When orthorhombic SnSi2O6 in Ima2 is calculated with r2SCAN meta-GGA (remark: doubtful: the cell and its end members may not have kept one structure), the E_mix (ref. SiO2 and SnO2, both Ibam) is 45.20 meV/atom.